3R-silver aluminate
functional: AFQMC on cohesion (against r2SCAN)
AFQMC correction to the cohesive energy: -0.04 eV per atom

β-SrCN2 (R-3m)
functional: AFQMC on cohesion (against r2SCAN)
AFQMC correction to the cohesive energy: -0.09 eV per atom

lithium calcium silicate (I-42m)
functional: AFQMC on cohesion (against r2SCAN)
AFQMC correction to the cohesive energy: -0.01 eV per atom

Ca4SbPO (I4mm)
functional: AFQMC on cohesion (against r2SCAN+rVV10)
AFQMC correction to the cohesive energy: -0.34 eV per atom

Be2CaAs2 (P-3m1)
functional: AFQMC on cohesion (against r2SCAN)
AFQMC correction to the cohesive energy: -0.14 eV per atom

SnSrN2 (R-3m)
functional: AFQMC on cohesion (against r2SCAN)
AFQMC correction to the cohesive energy: 0.04 eV per atom

zinc diarsenide (I4122)
functional: AFQMC on cohesion (against r2SCAN+rVV10)
AFQMC correction to the cohesive energy: -0.23 eV per atom

LiBaH3 (Pm-3m)
functional: AFQMC on cohesion (against r2SCAN)
AFQMC correction to the cohesive energy: 0.00 eV per atom

Be5ZnN4 (P3m1)
functional: AFQMC on cohesion (against r2SCAN)
AFQMC correction to the cohesive energy: -0.11 eV per atom

BrF3 (Cmc21)
functional: AFQMC on cohesion (against r2SCAN+rVV10)
AFQMC correction to the cohesive energy: -0.18 eV per atom

β-beryllium nitride
functional: AFQMC on cohesion (against r2SCAN+rVV10)
AFQMC correction to the cohesive energy: -0.23 eV per atom

BeCaO2 (P3121)
functional: AFQMC on cohesion (against r2SCAN)
AFQMC correction to the cohesive energy: -0.16 eV per atom

BaBe3O4 (P-62c)
functional: AFQMC on cohesion (against r2SCAN)
AFQMC correction to the cohesive energy: -0.11 eV per atom

beta-tellurium trioxide
functional: AFQMC on cohesion (against r2SCAN)
AFQMC correction to the cohesive energy: -0.07 eV per atom

KAgSe (P4/nmm)
functional: AFQMC on cohesion (against r2SCAN+rVV10)
AFQMC correction to the cohesive energy: -0.19 eV per atom

indium(I) bromide (Cmcm)
functional: AFQMC on cohesion (against r2SCAN+rVV10)
AFQMC correction to the cohesive energy: 0.01 eV per atom

MgAs2O6 (P-31m)
functional: AFQMC on cohesion (against r2SCAN)
AFQMC correction to the cohesive energy: 0.05 eV per atom

CsCl-type cesium bromide (Pm-3m)
functional: AFQMC on cohesion (against r2SCAN)
AFQMC correction to the cohesive energy: 0.11 eV per atom

rock-salt potassium hydride
functional: AFQMC on cohesion (against r2SCAN)
AFQMC correction to the cohesive energy: 0.01 eV per atom

cubic antiperovskite Ca3AsN
functional: AFQMC on cohesion (against r2SCAN+rVV10)
AFQMC correction to the cohesive energy: -0.40 eV per atom

TlRbO2 (R-3m)
functional: AFQMC on cohesion (against r2SCAN+rVV10)
AFQMC correction to the cohesive energy: -0.09 eV per atom

BeNaN (Cmce)
functional: AFQMC on cohesion (against r2SCAN+rVV10)
AFQMC correction to the cohesive energy: -0.16 eV per atom

alpha-NaAlO2 (R-3m)
functional: AFQMC on cohesion (against r2SCAN)
AFQMC correction to the cohesive energy: 0.02 eV per atom

Sr2OI2 (Ibam)
functional: AFQMC on cohesion (against r2SCAN)
AFQMC correction to the cohesive energy: 0.02 eV per atom